Simulation summary

Within LC-ωPBE-D3(BJ)/SMD//B3LYP-D4 with no outer waters, the aqueous conversion of [Pb(C3H2O4)(H2O)3] (distorted seesaw, singlet, ligand bound by 1 carboxyl O) to [Pb(C3H2O4)(H2O)] (trigonal pyramidal, singlet, ligand bound by 2 carboxyl O) (balanced by liquid water; ligand, in any protonation state: malonate) (remark: not checked against measurements) is found to have a standard Gibbs energy change at 25 °C of -21.4 kJ/mol.
Within ωB97M-V/SMD//B3LYP-D4 with no outer waters, the aqueous conversion of [Zn(C5H7O2)(H2O)4]⁺ (octahedral, singlet, ligand bound by 2 carbonyl O) to [Zn(C5H7O2)(H2O)3]⁺ (trigonal bipyramidal, singlet, ligand bound by 2 carbonyl O) (balanced by liquid water; ligand, in any protonation state: acetylacetonate) (remark: not checked against measurements) is found to have a standard Gibbs energy change at 25 °C of 5.1 kJ/mol.